Computed values

Q: What does GAM give for a tellurium-on-arsenic substitution (TeAs) in Al4 As1 P2 Sb1 (space group Amm2) (1 in 6) (remark: doubtful)?
A: The ΔE_sub is 1.13 eV.

Task: estimate the BEEF-vdW result for a neutral indium monovacancy (VIn) (next to 3 As and 1 Sb) in Al1 As3 In3 Sb1 (space group Pmm2) (32-atom cell, from the pure elements) (remark: doubtful: it includes the strain energy of another functional's geometry).
Answer: defect formation enthalpy ΔH_f 2.35 eV

Task: estimate the DFT (PBEsol) result for C2 F4 Lu1 Sc3 (space group Cm) (remark: doubtful).
Answer: m_e* 0.58 mₑ

Q: What does r2SCAN meta-GGA give for a zirconium-on-tantalum substitution (ZrTa) in L12 TaIr3 (space group Pm-3m) (1 in 8)?
A: The ΔE_sub is -0.49 eV.

Task: estimate the DFT (PBEsol) result for a neutral aluminum monovacancy (VAl) (site 2 of 2) in Al1 H1 Li1 O5 P1 (space group P-1) (36-atom cell).
Answer: net μ_spin per cell 3 Bohr magnetons

Q: What does DFT (PBEsol) give for the (110) surface of Rh3Pt (space group P4/mmm) (7.6 Å film)?
A: The E_surf is 2.65 J/m2.

Experimentally, NbO2 (I41/a) has a formation enthalpy of -796.2 kJ/mol (298 K).
Q: What does HSE06 hybrid DFT give for niobium dioxide (NbO2) (space group P-1) (remark: doubtful: it includes the strain energy of another functional's geometry)?
A: The formation energy from the elements is -2.62 eV per atom.

Task: estimate the SOGGA result for an isolated sheet of F6 Hg1 Tl1 (space group P-1) (2 layers) (remark: doubtful: the average over energy may be far from the value at the Fermi level itself, and can even change the other way).
Answer: DOS within ~0.2 eV of E_F 0.572 states/eV per atom

Q: What does HSE06 hybrid DFT give for the (110) surface of Rh5Pd (space group P4/mmm) (3.8 Å film)?
A: The work function Φ is 5.06 eV.

Q: What does DFT-LDA give for a film with its surfaces parallel to the (100) planes of Pt3 Ti1 (about 8 Å thick, with Pd for the outermost Pt)?
A: The calculated band gap E_g is 0.00 eV.

Q: What does r2SCAN+SOC give for a niobium-on-titanium substitution (Nb_Ti) (site 1 of 2) in C4 Mo1 Ti2 V1 (space group R3m) (1 in 8) (remark: doubtful: the cells may differ in a second way, such as a distortion that only some of them made, so their differences needn't come from the stated change)?
A: The DOS within ~0.4 eV of E_F is 0.333 states/eV per atom.

Q: What does r2SCAN meta-GGA give for an iron-on-nickel substitution (FeNi) (site 3 of 3) in Ca2 Ir1 Ni4 Sb3 (space group C222) (1 in 12)?
A: The ΔE_sub is 0.27 eV.